Computed values

bare GaN(0001)-2×2 surface with Ga adatoms, reaction H2O(g) → OH* + H* (dissociative adsorption; OH goes to the Ga rest atom and H to the Ga adatom) at an adatom and the nearest rest atom (bare Ga and bare Ga), 1.05 nm² cell; r2SCAN+rVV10; O-Ga distance at the transition state (a bond that the reaction forms): 1.90 Å; H-Ga distance at the transition state (a bond that the reaction forms): 1.98 Å; O-H distance at the transition state (a bond that the reaction breaks): 1.44 Å; lower bound on the transition state's imaginary frequency: 1188 cm-1
fluorinated β-Ga2O3 (010) surface with an F coverage of 11.6 nm⁻², ligand transfer F* + Hacac → acac* + HF, which hands acac to a top Ga atom (originally bonded to 3 F and 2 O), 1.37 nm² cell; r2SCAN+rVV10 (remark: the saddle may be that of another motion; the surface is metastable, as it has a lower form); O-Ga distance at the transition state (a bond that the reaction forms): 1.90 Å; H-F distance at the transition state (a bond that the reaction forms): 0.93 Å; H-O distance at the transition state (a bond that the reaction breaks): 2.61 Å; lower bound on the transition state's imaginary frequency: 280 cm-1